Computed values

- In3Al2NSb4 (C2, no. 5): HSE06 hybrid DFT onset of strong absorption (10 per μm) 1.539 eV, reflectance at 589 nm 38.78 %, refractive index at 589 nm 3.901, extinction coefficient at 589 nm 1.211, refractive index at 193 nm 1.158, extinction coefficient at 193 nm 2.383